Relaxed structures from a DFT study of W on In's site next to Zn on Ga's site in InGaZnO4 (P2/m)

They can include metastable forms and reference structures, such as a clean host or a free molecule. Learned potentials proposed many of the starting structures, and made any amorphous part.

A periodic cell (Ga23In23O96WZn25, net moment 2 μB), relaxed in HSE06:
168
Lattice="-6.6269 -7.6318 8.5523 -6.6422 7.5823 -8.6074 -3.3892 -9.5682 -8.6349" pbc="T T T"
O -9.968 -1.951 -14.941
Ga -8.343 -2.911 -14.735
O -13.347 -5.811 -12.825
O -6.698 -5.774 -12.788
O -8.35 -2.915 -12.8
O -9.999 -0.065 -12.804
O -10.003 -5.776 -12.69
O -11.663 -2.916 -12.664
O -8.318 2.812 -12.668
In -11.676 -4.838 -11.68
In -8.354 -4.824 -11.687
In -10.006 -1.968 -11.672
In -6.686 -1.955 -11.668
In -8.34 0.896 -11.675
O -11.697 -6.771 -10.701
O -6.715 -3.876 -10.67
O -8.353 -1.015 -10.681
O -8.356 -6.729 -10.563
O -9.993 -3.885 -10.583
Ga -13.368 -9.62 -8.654
Zn -11.668 -6.744 -8.712
Zn -5.047 -6.721 -8.674
Zn -13.316 -3.89 -8.652
Zn -6.691 -3.859 -8.685
Zn -8.343 -1.009 -8.697
Ga -6.723 -9.594 -8.613
Ga -8.368 -6.74 -8.616
Ga -10.008 -3.882 -8.643
Ga -11.666 -1.023 -8.585
Ga -5.036 -1.005 -8.59
Ga -6.683 1.85 -8.584
O -13.393 -7.745 -8.486
O -10.029 -2.018 -8.46
O -6.761 -7.714 -8.425
O -8.404 -4.858 -8.405
O -6.711 3.739 -8.402
O -9.965 -7.664 -8.319
O -11.58 -4.819 -8.345
O -4.99 -4.785 -8.295
O -6.64 -1.922 -8.289
O -8.287 0.928 -8.283
O -11.622 -0.996 -6.568
O -13.366 -9.619 -6.49
O -6.739 -9.609 -6.471
O -15.028 -6.793 -6.511
O -8.384 -6.755 -6.455
O -9.949 -9.557 -6.364
O -11.594 -6.7 -6.356
O -13.252 -3.935 -6.41
O -10.043 -3.88 -6.424
O -3.399 -3.875 -6.442
O -5.064 -1.014 -6.429
O -6.705 1.841 -6.433
O -8.349 4.7 -6.436
O -4.966 -6.682 -6.345
O -6.613 -3.819 -6.332
O -8.273 -0.971 -6.305
O -9.92 1.888 -6.302
O -4.922 4.768 -6.299
Ga -9.986 -7.672 -6.155
Ga -11.642 -4.814 -6.163
Zn -11.667 -10.538 -6.083
Ga -8.336 -10.523 -6.134
Zn -13.314 -7.682 -6.095
Ga -3.357 -7.651 -6.127
Zn -8.337 -4.811 -6.086
Ga -4.999 -4.794 -6.144
Zn -10.007 -1.942 -6.09
Ga -6.658 -1.938 -6.14
Zn -3.341 -1.927 -6.053
Ga -8.307 0.913 -6.135
Zn -5.043 -10.52 -6.03
Zn -6.682 -7.676 -6.044
Zn -4.988 0.922 -6.044
Zn -6.645 3.777 -6.034
O -8.341 -10.521 -4.198
O -10.003 -7.67 -4.214
O -11.64 -4.789 -4.189
O -5.014 -4.802 -4.201
O -6.674 -1.941 -4.188
O -8.3 0.911 -4.183
O -9.988 -13.392 -4.112
O -11.637 -10.526 -4.103
O -13.287 -7.662 -4.113
O -6.661 -7.663 -4.065
O -8.322 -4.782 -4.094
O -13.219 -1.924 -4.072
O -3.325 -1.925 -4.056
O -4.956 0.937 -4.053
O -10.065 -1.834 -4.047
O -11.564 0.76 -4.05
In -11.663 -12.446 -3.104
In -8.349 -12.431 -3.095
In -9.996 -9.574 -3.082
In -11.65 -6.722 -3.097
In -8.337 -6.712 -3.086
In -5.014 -6.704 -3.071
In -13.319 -3.876 -3.097
In -9.985 -3.858 -3.1
In -6.666 -3.847 -3.097
In -3.357 -3.841 -3.07
W -11.642 -1.012 -3.064
In -8.3 -0.981 -3.073
In -4.992 -0.982 -3.06
In -9.942 1.866 -3.081
In -6.627 1.878 -3.059
In -6.679 -9.563 -2.988
In -1.69 -0.984 -3.042
In -3.317 1.886 -3.037
O -11.684 -14.376 -2.113
O -6.709 -11.519 -2.075
O -8.382 -8.608 -2.071
O -10.018 -5.755 -2.092
O -3.366 -5.748 -2.073
O -5.032 -2.901 -2.069
O -11.673 -2.795 -2.098
O -6.664 -0.041 -2.062
O -8.368 -14.383 -2.019
O -10.008 -11.492 -1.99
O -11.66 -8.621 -1.983
O -4.979 -8.581 -1.958
O -13.298 -5.765 -1.977
O -6.675 -5.73 -1.984
O -8.35 -2.892 -1.987
O -10.034 -0.085 -1.994
O -1.702 -2.888 -1.92
O -3.316 -0.02 -1.93
Ga -8.371 -14.359 -0.053
Zn -9.98 -5.759 -0.105
Zn -3.351 -5.736 -0.09
Zn -11.631 -2.898 -0.078
Zn -4.994 -2.881 -0.081
Zn -13.271 -0.065 -0.076
Zn -6.633 -0.03 -0.071
Ga -10.012 -11.496 -0.042
Zn -8.326 -8.606 -0.042
Ga -6.675 -5.739 -0.045
Ga -8.335 -2.896 -0.026
Ga -1.692 -2.878 0.02
O -8.415 -12.489 0.12
O -10.065 -9.618 0.143
O -6.622 -9.532 0.127
O -5.071 -6.688 0.147
O -8.367 -1.014 0.147
O -9.968 -15.285 0.231
O -11.696 -6.751 0.168
O -6.723 -3.86 0.179
O -1.715 -0.994 0.19
O -8.267 -6.636 0.269
O -9.932 -3.816 0.268
O -3.29 -3.804 0.33
O -11.567 -0.97 0.319
O -4.931 -0.95 0.305
O -8.347 -2.9 2.136
O -8.333 -8.523 2.207
O -6.685 -5.763 2.184
O -9.899 -5.702 2.261
O -4.919 -2.832 2.279
Ga -8.29 -6.688 2.448
Zn -8.314 -12.429 2.499
Zn -6.645 -9.544 2.466
Zn -4.99 -6.707 2.515
Ga -9.936 -3.83 2.459
Zn -6.638 -3.825 2.531
Ga -3.309 -3.811 2.472
O -8.266 -6.698 4.424
In -6.633 -5.733 5.512
O -6.557 -7.732 6.508

A periodic cell (Ga23In23O96WZn25, charge +1, net moment 1 μB), relaxed in HSE06:
168
Lattice="-6.6269 -7.6318 8.5523 -6.6422 7.5823 -8.6074 -3.3892 -9.5682 -8.6349" pbc="T T T"
O -9.964 -1.949 -14.965
Ga -8.366 -2.916 -14.707
O -13.331 -5.817 -12.814
O -6.749 -5.798 -12.794
O -8.373 -2.911 -12.777
O -10.002 -0.073 -12.808
O -10.019 -5.792 -12.684
O -11.655 -2.917 -12.693
O -8.31 2.808 -12.674
In -11.682 -4.839 -11.706
In -8.36 -4.825 -11.698
In -10.013 -1.971 -11.676
In -6.689 -1.956 -11.669
In -8.343 0.891 -11.676
O -11.701 -6.819 -10.732
O -6.71 -3.881 -10.697
O -8.367 -1.019 -10.666
O -8.364 -6.728 -10.551
O -10.016 -3.892 -10.572
Zn -11.674 -6.764 -8.712
Zn -5.046 -6.707 -8.699
Zn -6.685 -3.861 -8.732
Zn -8.337 -1.014 -8.692
Ga -13.331 -9.617 -8.587
Ga -6.727 -9.59 -8.611
Ga -8.363 -6.727 -8.607
Ga -10.018 -3.889 -8.643
Ga -5.029 -0.998 -8.599
Ga -6.673 1.861 -8.614
Ga -8.327 4.702 -8.586
O -13.399 -7.74 -8.506
O -9.957 -7.656 -8.352
O -6.756 -7.703 -8.412
O -8.4 -4.838 -8.402
O -10.065 -2.014 -8.423
O -6.709 3.732 -8.392
O -11.607 -4.822 -8.323
O -4.999 -4.769 -8.27
O -6.619 -1.937 -8.291
O -8.277 0.944 -8.293
O -13.421 -9.607 -6.465
O -6.746 -9.602 -6.471
O -15.018 -6.776 -6.504
O -8.394 -6.73 -6.454
O -11.6 -6.714 -6.375
O -10.045 -3.891 -6.419
O -3.397 -3.866 -6.437
O -13.25 -3.85 -6.378
O -11.682 -1.046 -6.434
O -8.279 -0.98 -6.41
O -5.062 -1.015 -6.396
O -6.719 1.827 -6.37
O -8.348 4.695 -6.435
O -9.92 -9.533 -6.336
O -4.968 -6.671 -6.328
O -6.614 -3.797 -6.257
O -9.893 1.876 -6.27
O -4.949 4.79 -6.279
Ga -11.644 -4.829 -6.186
Ga -4.997 -4.787 -6.157
Ga -6.665 -1.924 -6.168
Ga -8.304 0.888 -6.197
Zn -11.674 -10.534 -6.123
Ga -8.333 -10.526 -6.132
Zn -5.039 -10.518 -6.072
Zn -13.322 -7.684 -6.072
Ga -9.98 -7.665 -6.134
Zn -6.684 -7.663 -6.072
Ga -3.356 -7.645 -6.147
Zn -8.327 -4.797 -6.078
Zn -9.982 -1.955 -6.102
Zn -3.343 -1.932 -6.05
Zn -5.001 0.92 -6.024
Zn -6.643 3.778 -6.045
O -8.34 -10.528 -4.196
O -9.99 -7.65 -4.197
O -11.661 -4.827 -4.235
O -4.996 -4.792 -4.203
O -13.288 -1.975 -4.216
O -6.773 -1.818 -4.17
O -8.327 0.646 -4.157
O -9.969 -13.393 -4.112
O -11.641 -10.494 -4.119
O -13.289 -7.664 -4.098
O -6.67 -7.641 -4.082
O -8.308 -4.737 -4.054
O -3.317 -1.916 -4.056
O -9.861 -1.838 -4.072
O -11.572 0.899 -4.05
O -5.006 0.93 -4.011
In -11.673 -12.444 -3.194
In -10.023 -3.877 -3.163
In -8.358 -12.432 -3.088
In -10 -9.577 -3.095
In -6.685 -9.567 -3.08
In -11.647 -6.727 -3.086
In -8.328 -6.709 -3.059
In -5.012 -6.707 -3.094
In -13.306 -3.875 -3.108
In -6.622 -3.861 -3.122
In -3.334 -3.836 -3.073
In -11.652 -1.007 -3.088
W -8.309 -1.004 -3.05
In -4.967 -0.977 -3.051
In -9.979 1.872 -3.064
In -1.675 -0.966 -3.035
In -6.61 1.895 -3.023
In -3.316 1.896 -3.045
O -11.697 -14.342 -2.128
O -6.7 -11.498 -2.086
O -8.357 -8.63 -2.079
O -3.375 -5.751 -2.08
O -10.002 -5.743 -2.092
O -11.612 -2.924 -2.131
O -5.045 -2.889 -2.101
O -8.284 -2.616 -2.113
O -6.793 -0.123 -2.096
O -8.355 -14.35 -1.982
O -10.018 -11.484 -1.988
O -11.65 -8.621 -1.979
O -5.018 -8.602 -1.963
O -13.298 -5.767 -1.991
O -6.663 -5.732 -1.974
O -9.803 -0.141 -2.002
O -1.676 -2.876 -1.93
O -3.334 -0.01 -1.928
Ga -10.018 -11.485 -0.051
Zn -6.683 -11.474 -0.101
Zn -8.329 -8.608 -0.092
Zn -9.975 -5.748 -0.091
Zn -3.353 -5.735 -0.104
Zn -11.602 -2.91 -0.109
Zn -4.995 -2.892 -0.08
Ga -8.37 -14.345 -0.037
Ga -5.026 -8.612 -0.025
Ga -6.659 -5.752 -0.01
Zn -6.643 -0.028 -0.03
O -8.407 -12.461 0.149
Zn -8.297 -2.88 0.118
O -10.053 -9.601 0.171
O -11.707 -6.753 0.173
O -5.049 -6.739 0.194
O -6.633 -3.914 0.213
O -11.547 -0.966 0.217
O -1.725 -0.998 0.206
O -9.973 -15.26 0.258
O -6.617 -9.534 0.291
O -8.263 -6.67 0.285
O -3.281 -3.814 0.317
O -8.336 -0.919 0.3
O -4.939 -0.948 0.272
O -9.975 -3.857 0.355
O -8.252 -8.578 2.246
O -6.684 -5.796 2.186
O -9.911 -5.751 2.291
O -8.345 -2.922 2.303
O -4.896 -2.828 2.291
Ga -6.644 -9.549 2.439
Ga -9.954 -3.845 2.416
Zn -8.326 -12.42 2.498
Ga -8.29 -6.696 2.46
Zn -4.981 -6.693 2.55
Zn -6.625 -3.841 2.509
Ga -3.299 -3.813 2.477
O -8.3 -6.707 4.41
In -6.641 -5.726 5.522
O -6.653 -7.648 6.519
Zn -6.627 -7.636 8.514

A periodic cell (Ga23In23O96WZn25, charge +2), relaxed in HSE06:
168
Lattice="-6.6269 -7.6318 8.5523 -6.6422 7.5823 -8.6074 -3.3892 -9.5682 -8.6349" pbc="T T T"
O -9.954 -1.967 -14.958
Ga -8.337 -2.915 -14.696
O -13.348 -5.79 -12.851
O -6.679 -5.793 -12.783
O -10.021 -5.773 -12.71
O -11.672 -2.944 -12.689
O -8.331 -2.894 -12.747
O -8.232 2.854 -12.612
In -8.49 0.847 -12.088
In -11.689 -4.857 -11.706
In -8.372 -4.858 -11.732
In -10.04 -2 -11.671
In -6.717 -2.036 -11.406
O -8.342 -0.862 -10.839
O -11.721 -6.785 -10.728
O -8.382 -6.753 -10.596
O -6.737 -4.008 -10.647
O -10.003 -3.884 -10.58
O -6.564 -1.891 -8.896
Zn -11.667 -6.736 -8.759
Zn -8.309 -0.952 -8.755
Zn -9.947 1.829 -8.76
Ga -8.372 -6.731 -8.673
Zn -5.029 -6.716 -8.658
Ga -10.002 -3.867 -8.652
Ga -13.37 -9.606 -8.649
Ga -6.725 -9.572 -8.589
Zn -6.688 -3.865 -8.647
Ga -11.659 -1.033 -8.61
Ga -8.313 4.721 -8.561
O -10.009 -1.988 -8.477
Ga -5.012 -1.001 -8.452
O -13.452 -7.696 -8.392
O -6.769 -7.684 -8.409
O -8.417 -4.862 -8.394
Zn -6.629 1.864 -8.447
O -6.695 3.824 -8.37
O -9.958 -7.653 -8.307
O -11.61 -4.783 -8.34
O -4.968 -4.771 -8.283
O -8.324 0.902 -8.235
O -13.375 -9.607 -6.459
O -6.744 -9.587 -6.463
O -11.623 -6.697 -6.464
O -11.668 -1.052 -6.5
O -5.126 -1.143 -6.455
O -8.408 -6.74 -6.396
O -4.983 -6.66 -6.37
O -10.048 -3.881 -6.431
O -3.383 -3.87 -6.421
O -6.627 -3.776 -6.397
O -8.195 -1.037 -6.391
O -8.365 4.708 -6.438
O -9.983 -9.527 -6.271
O -13.223 -3.854 -6.306
O -6.698 1.832 -6.286
O -9.914 1.885 -6.281
O -4.9 4.784 -6.25
Ga -8.35 -10.509 -6.192
Zn -13.312 -7.678 -6.211
Ga -3.391 -7.67 -6.152
Ga -10.011 -7.644 -6.205
Ga -11.626 -4.833 -6.238
Ga -8.296 0.893 -6.192
Zn -5.043 -10.521 -6.064
Zn -6.695 -7.652 -6.071
Zn -8.345 -4.81 -6.073
Ga -5.001 -4.78 -6.13
Zn -9.954 -1.944 -6.078
Zn -4.981 0.904 -6.061
Zn -6.643 3.787 -6.088
Zn -11.695 -10.51 -6.006
Zn -3.339 -1.949 -5.987
O -15.04 -6.81 -5.923
Ga -6.68 -1.975 -5.901
O -8.355 -10.51 -4.24
O -3.577 -7.754 -4.209
O -10.151 -7.531 -4.206
O -11.585 -5.041 -4.215
O -5.034 -4.777 -4.19
O -13.279 -1.944 -4.224
O -8.318 0.84 -4.211
O -10.027 -13.365 -4.137
O -6.687 -7.65 -4.081
O -12.996 -7.505 -4.101
O -8.311 -4.783 -4.054
O -6.665 -1.965 -4.06
O -9.94 -1.924 -4.082
O -11.62 0.899 -4.119
O -4.937 0.886 -4.069
O -11.702 -10.43 -3.968
O -3.321 -1.921 -4.019
In -8.354 -12.425 -3.186
In -9.943 1.852 -3.192
In -6.646 1.855 -3.153
In -11.665 -12.475 -3.076
In -9.964 -9.583 -3.136
In -6.68 -9.573 -3.093
W -11.68 -6.692 -3.071
In -8.327 -6.707 -3.114
In -13.294 -3.797 -3.096
In -9.944 -3.824 -3.096
In -11.622 -0.982 -3.089
In -5.063 -6.706 -3.037
In -6.653 -3.857 -2.979
In -3.344 -3.829 -3.017
In -8.327 -0.975 -2.989
In -4.973 -0.973 -2.978
In -1.674 -0.956 -3.005
In -3.322 1.878 -3.039
O -3.338 -5.788 -2.153
O -11.663 -14.4 -2.091
O -8.356 -14.338 -2.093
O -6.741 -11.499 -2.103
O -8.391 -8.611 -2.129
O -11.497 -8.261 -2.066
O -12.893 -5.817 -2.051
O -10.129 -5.845 -2.146
O -11.631 -2.958 -2.139
O -6.663 -0.016 -2.057
O -9.978 -11.489 -1.987
O -5.004 -2.904 -2.008
O -5.047 -8.627 -1.938
O -6.697 -5.756 -1.939
O -8.332 -2.903 -1.922
O -1.664 -2.867 -1.918
O -9.986 -0.003 -1.95
O -3.323 -0.01 -1.898
Ga -8.355 -14.337 -0.252
Zn -6.683 -11.471 -0.137
Zn -8.336 -8.615 -0.117
Zn -9.975 -5.768 -0.056
Zn -11.624 -2.904 -0.104
Zn -13.258 -0.055 -0.076
Zn -6.654 -0.012 -0.087
Ga -9.998 -11.5 -0.04
Ga -6.674 -5.757 0.019
Ga -8.334 -2.88 0.03
Zn -4.984 -2.883 -0.022
O -10.048 -9.62 0.105
O -8.386 -12.528 0.236
O -5.05 -6.719 0.165
O -6.725 -3.869 0.208
O -8.366 -0.99 0.172
O -1.725 -0.969 0.217
O -9.868 -15.217 0.347
O -6.636 -9.549 0.296
O -11.575 -6.809 0.317
O -8.273 -6.687 0.259
O -9.922 -3.832 0.282
O -3.272 -3.822 0.302
O -11.549 -0.975 0.286
O -4.956 -0.92 0.343
O -6.699 -5.776 2.14
O -8.269 -8.583 2.24
O -8.352 -2.858 2.163
O -9.871 -5.705 2.272
O -4.92 -2.832 2.262
Ga -6.637 -9.541 2.431
Ga -3.303 -3.822 2.442
Zn -8.304 -12.415 2.493
Ga -8.292 -6.701 2.459
Zn -4.973 -6.685 2.495
Ga -9.93 -3.831 2.471
Zn -6.647 -3.824 2.51
O -8.301 -6.718 4.399
In -6.648 -5.747 5.459
O -6.642 -7.637 6.538

A periodic cell (Ga23In23O96WZn25, charge +1, net moment 1 μB), relaxed in HSE06:
168
Lattice="-6.6269 -7.6318 8.5523 -6.6422 7.5823 -8.6074 -3.3892 -9.5682 -8.6349" pbc="T T T"
O -9.959 -1.953 -14.957
O -13.356 -5.792 -12.822
O -6.694 -5.771 -12.785
O -8.356 -2.905 -12.796
O -10.018 -0.083 -12.81
O -10.005 -5.749 -12.711
O -11.654 -2.912 -12.691
O -8.258 2.782 -12.638
In -8.371 0.863 -11.751
In -11.68 -4.84 -11.716
In -8.364 -4.83 -11.705
In -10.017 -1.98 -11.676
In -6.704 -1.985 -11.667
O -11.694 -6.761 -10.723
O -6.722 -3.883 -10.666
O -8.34 -0.986 -10.711
O -8.373 -6.736 -10.6
O -10.004 -3.875 -10.572
Zn -11.678 -6.735 -8.752
Ga -8.375 -6.732 -8.689
Zn -5.047 -6.718 -8.673
Zn -6.689 -3.864 -8.673
Zn -8.321 -0.99 -8.691
Zn -9.967 1.845 -8.677
Ga -6.735 -9.58 -8.607
Ga -10.013 -3.878 -8.639
Ga -11.66 -1.023 -8.617
Ga -8.317 4.713 -8.581
Ga -5.013 -0.989 -8.532
Zn -6.642 1.856 -8.474
O -13.399 -7.733 -8.447
O -6.783 -7.69 -8.399
O -8.414 -4.87 -8.407
O -10.043 -2.004 -8.436
O -6.61 -1.922 -8.358
O -6.707 3.814 -8.366
O -9.957 -7.654 -8.316
O -11.618 -4.79 -8.329
O -4.978 -4.78 -8.283
O -8.328 0.894 -8.237
O -13.372 -9.622 -6.464
O -6.747 -9.591 -6.456
O -11.68 -1.035 -6.482
O -15.019 -6.779 -6.431
O -8.422 -6.752 -6.357
O -11.625 -6.698 -6.436
O -10.043 -3.898 -6.436
O -3.39 -3.868 -6.427
O -5.046 -1.075 -6.41
O -8.369 4.71 -6.417
O -9.966 -9.519 -6.286
O -4.972 -6.673 -6.332
O -13.229 -3.843 -6.304
O -6.623 -3.831 -6.333
O -8.247 -1 -6.317
O -6.703 1.834 -6.285
O -9.93 1.906 -6.313
O -4.9 4.773 -6.287
Ga -14.971 -10.553 -6.197
Ga -8.351 -10.507 -6.166
Ga -10.022 -7.653 -6.231
Ga -3.361 -7.653 -6.156
Ga -11.631 -4.832 -6.201
Ga -8.309 0.909 -6.176
Zn -11.67 -10.535 -6.087
Zn -5.041 -10.515 -6.071
Zn -13.312 -7.693 -6.133
Zn -6.698 -7.656 -6.07
Zn -8.34 -4.818 -6.056
Ga -4.997 -4.791 -6.126
Zn -9.973 -1.954 -6.081
Ga -6.652 -1.957 -6.097
Zn -4.981 0.908 -6.078
Zn -6.645 3.784 -6.089
Zn -3.33 -1.94 -6.003
O -8.361 -10.509 -4.213
O -10.243 -7.558 -4.177
O -11.596 -4.98 -4.202
O -4.996 -4.792 -4.179
O -6.654 -1.961 -4.166
O -13.287 -1.948 -4.23
O -8.344 0.889 -4.201
O -10.006 -13.382 -4.11
O -11.639 -10.512 -4.076
O -13.151 -7.651 -4.099
O -6.663 -7.641 -4.073
O -9.962 -1.945 -4.088
O -11.614 0.915 -4.084
O -4.937 0.918 -4.075
O -8.316 -4.809 -4.042
O -3.295 -1.929 -4.03
In -13.285 -3.829 -3.153
In -6.649 1.871 -3.165
In -11.671 -12.462 -3.095
In -8.354 -12.437 -3.119
In -10.003 -9.605 -3.091
In -6.683 -9.563 -3.099
W -11.655 -6.72 -3.082
In -8.297 -6.689 -3.062
In -5.009 -6.698 -3.064
In -9.96 -3.834 -3.081
In -11.623 -0.991 -3.089
In -8.311 -0.985 -3.087
In -4.984 -0.977 -3.057
In -9.957 1.862 -3.096
In -3.322 1.881 -3.056
In -6.644 -3.836 -3.048
In -3.333 -3.835 -3.027
In -1.672 -0.962 -3.009
O -11.698 -14.378 -2.104
O -6.718 -11.475 -2.106
O -8.407 -8.595 -2.134
O -13.036 -5.893 -2.14
O -10.13 -5.837 -2.13
O -3.336 -5.764 -2.076
O -11.658 -2.954 -2.129
O -6.666 -0.024 -2.095
O -8.356 -14.335 -1.991
O -10.002 -11.491 -1.981
O -5.021 -8.603 -1.958
O -11.656 -8.452 -2.03
O -6.658 -5.739 -1.954
O -8.314 -2.893 -1.954
O -5.006 -2.888 -2.045
O -9.964 -0.045 -1.962
O -1.65 -2.893 -1.939
O -3.332 -0.012 -1.914
Ga -8.36 -14.344 -0.066
Zn -6.681 -11.465 -0.135
Zn -8.337 -8.607 -0.107
Zn -9.976 -5.766 -0.065
Zn -11.631 -2.911 -0.113
Zn -4.988 -2.87 -0.057
Zn -6.645 -0.017 -0.13
Ga -10.006 -11.497 -0.033
Ga -6.664 -5.748 0.003
Ga -8.319 -2.893 -0.004
Ga -9.965 -0.047 -0.029
O -10.046 -9.616 0.099
O -8.387 -12.468 0.181
O -8.263 -6.675 0.236
O -5.058 -6.723 0.172
O -6.708 -3.865 0.191
O -8.347 -1.004 0.192
O -1.737 -0.982 0.207
O -9.952 -15.257 0.275
O -6.63 -9.536 0.28
O -11.591 -6.794 0.269
O -9.916 -3.827 0.251
O -3.283 -3.792 0.304
O -11.551 -0.972 0.286
O -4.959 -0.921 0.336
O -6.696 -5.769 2.137
O -8.341 -2.897 2.143
O -8.259 -8.567 2.226
O -9.868 -5.7 2.264
O -4.925 -2.823 2.277
Ga -6.638 -9.533 2.43
Zn -8.311 -12.42 2.499
Ga -8.284 -6.689 2.471
Zn -4.981 -6.677 2.536
Ga -9.929 -3.829 2.463
Zn -6.636 -3.827 2.537
Ga -3.312 -3.804 2.473
O -8.288 -6.707 4.405
In -6.633 -5.735 5.528
O -6.648 -7.656 6.532
Zn -6.629 -7.643 8.52

A periodic cell (Ga23In23O96WZn25, net moment 2 μB), relaxed in HSE06:
168
Lattice="-6.6269 -7.6318 8.5523 -6.6422 7.5823 -8.6074 -3.3892 -9.5682 -8.6349" pbc="T T T"
O -9.965 -1.941 -14.958
Ga -8.361 -2.91 -14.713
O -13.33 -5.814 -12.816
O -6.749 -5.795 -12.802
O -8.375 -2.91 -12.777
O -10.005 -0.067 -12.799
O -10.016 -5.783 -12.684
O -11.651 -2.919 -12.686
O -8.317 2.811 -12.664
In -11.679 -4.839 -11.692
In -8.36 -4.828 -11.693
In -10.012 -1.97 -11.668
In -6.69 -1.956 -11.675
In -8.344 0.896 -11.662
O -11.708 -6.783 -10.708
O -6.706 -3.881 -10.698
O -8.366 -1.019 -10.663
O -8.363 -6.73 -10.554
O -10.012 -3.886 -10.562
Zn -11.675 -6.758 -8.708
Zn -5.044 -6.703 -8.711
Zn -6.687 -3.86 -8.727
Zn -8.343 -1.005 -8.682
Ga -13.327 -9.618 -8.62
Ga -6.722 -9.588 -8.611
Ga -8.364 -6.731 -8.614
Ga -10.019 -3.888 -8.625
Ga -5.034 -1.002 -8.601
Ga -6.677 1.858 -8.594
O -13.402 -7.74 -8.496
O -6.751 -7.701 -8.414
O -8.398 -4.843 -8.409
O -10.063 -2.01 -8.423
O -6.717 3.734 -8.387
O -9.959 -7.658 -8.335
O -11.614 -4.816 -8.32
O -4.997 -4.77 -8.275
O -6.629 -1.933 -8.292
O -8.28 0.942 -8.292
O -13.417 -9.603 -6.458
O -6.739 -9.599 -6.469
O -15.021 -6.773 -6.5
O -8.389 -6.739 -6.46
O -11.602 -6.709 -6.371
O -13.251 -3.853 -6.369
O -10.042 -3.895 -6.445
O -3.403 -3.868 -6.427
O -11.687 -1.052 -6.44
O -8.284 -0.968 -6.388
O -5.066 -1.019 -6.405
O -6.708 1.835 -6.4
O -8.348 4.699 -6.43
O -9.921 -9.537 -6.328
O -4.967 -6.664 -6.32
O -6.617 -3.796 -6.281
O -9.896 1.884 -6.288
O -4.949 4.796 -6.281
Ga -11.64 -4.826 -6.167
Ga -6.672 -1.923 -6.157
Zn -11.672 -10.54 -6.15
Ga -8.334 -10.523 -6.146
Zn -5.035 -10.517 -6.065
Zn -13.322 -7.685 -6.075
Ga -9.981 -7.67 -6.149
Zn -6.682 -7.661 -6.07
Ga -3.358 -7.64 -6.139
Zn -8.327 -4.805 -6.069
Ga -5.005 -4.781 -6.138
Zn -9.985 -1.961 -6.071
Ga -8.298 0.903 -6.146
Zn -3.352 -1.934 -6.042
Zn -4.992 0.92 -6.029
Zn -6.64 3.783 -6.041
O -8.336 -10.529 -4.203
O -9.996 -7.657 -4.205
O -11.65 -4.823 -4.222
O -5.02 -4.781 -4.188
O -13.298 -1.975 -4.217
O -6.771 -1.823 -4.174
O -8.273 0.78 -4.157
O -9.966 -13.397 -4.125
O -11.644 -10.495 -4.128
O -13.293 -7.659 -4.097
O -6.662 -7.651 -4.082
O -8.298 -4.791 -4.074
O -9.907 -1.905 -4.068
O -3.325 -1.912 -4.05
O -11.567 0.896 -4.057
O -4.971 0.934 -4.034
In -11.674 -12.446 -3.213
In -8.355 -12.437 -3.101
In -10.002 -9.58 -3.111
In -6.685 -9.57 -3.079
In -11.646 -6.723 -3.086
In -8.331 -6.716 -3.07
In -5.019 -6.699 -3.086
In -13.305 -3.876 -3.1
In -9.991 -3.87 -3.104
In -6.668 -3.85 -3.072
In -3.35 -3.831 -3.066
In -11.643 -1.018 -3.089
W -8.313 -1.002 -3.087
In -9.955 1.864 -3.069
In -3.316 1.897 -3.053
In -4.978 -0.965 -3.041
In -1.676 -0.967 -3.034
In -6.622 1.885 -3.042
O -11.691 -14.343 -2.139
O -6.707 -11.495 -2.085
O -8.362 -8.636 -2.084
O -10.002 -5.766 -2.081
O -3.381 -5.748 -2.07
O -11.651 -2.926 -2.105
O -5.047 -2.886 -2.087
O -8.336 -2.747 -2.092
O -6.735 -0.078 -2.104
O -8.35 -14.352 -1.988
O -10.017 -11.488 -1.998
O -11.652 -8.626 -1.983
O -5.02 -8.602 -1.957
O -13.3 -5.77 -1.981
O -6.667 -5.748 -1.959
O -9.827 -0.141 -2.008
O -1.685 -2.874 -1.929
O -3.325 -0.008 -1.923
Ga -10.022 -11.489 -0.062
Zn -6.685 -11.477 -0.1
Zn -8.334 -8.613 -0.097
Zn -9.974 -5.75 -0.085
Zn -3.349 -5.735 -0.088
Zn -11.61 -2.907 -0.103
Zn -4.997 -2.889 -0.075
Zn -6.644 -0.029 -0.083
Ga -8.37 -14.346 -0.044
Ga -5.026 -8.616 -0.016
Ga -6.658 -5.758 -0.002
Zn -8.304 -2.879 0.001
Ga -1.686 -2.877 0.02
O -8.412 -12.462 0.151
O -10.057 -9.608 0.167
O -11.705 -6.759 0.171
O -5.047 -6.743 0.2
O -6.63 -3.92 0.23
O -11.547 -0.958 0.232
O -1.719 -0.995 0.209
O -9.975 -15.257 0.257
O -6.623 -9.537 0.29
O -8.262 -6.68 0.291
O -3.281 -3.807 0.318
O -8.334 -0.915 0.294
O -4.934 -0.943 0.289
O -9.98 -3.858 0.358
O -8.26 -8.584 2.246
O -6.683 -5.804 2.187
O -9.903 -5.748 2.28
O -8.344 -2.919 2.3
O -4.895 -2.826 2.291
Ga -6.649 -9.552 2.444
Ga -9.946 -3.837 2.399
Zn -8.33 -12.42 2.508
Ga -8.29 -6.7 2.458
Zn -4.977 -6.696 2.55
Zn -6.634 -3.838 2.484
Ga -3.3 -3.808 2.479
O -8.295 -6.71 4.406
In -6.631 -5.73 5.51
O -6.651 -7.647 6.516
Zn -6.624 -7.632 8.508
